| crystal | symmetry | case | functional | remark | result |
|---|---|---|---|---|---|
| gas-phase protolysis Co(EtCp)2 + N2H4 → Co(NH2NH)(EtCp) + EtCpH | - | EtCpH: 1-ethylcyclopentadiene | transition-state theory with Eckart tunneling on PBE0-D3(BJ)//ωB97X-D3(BJ) | the same calculation in ωB97M-V missed its lab check on rates | log10 of the rate constant in cm³ molecule⁻¹ s⁻¹ (100 °C, high-pressure limit) -30.2; log10 of the rate constant in cm³ molecule⁻¹ s⁻¹ (200 °C, high-pressure limit) -26.9; log10 of the rate constant in cm³ molecule⁻¹ s⁻¹ (300 °C, high-pressure limit) -24.8; log10 of the rate constant in cm³ molecule⁻¹ s⁻¹ (400 °C, high-pressure limit) -23.2 |
| AlNi3 | Pm-3m | randomly distributed Ni vacancies, 12.0 per 100 lattice sites, or 16% of the Ni sites, begun with parallel moments | PBEsol | any ferromagnetism of this host is weak, and may not be real; a cell changed shape, which a film might not allow | density of states at the Fermi level 1.0 states/(eV atom) |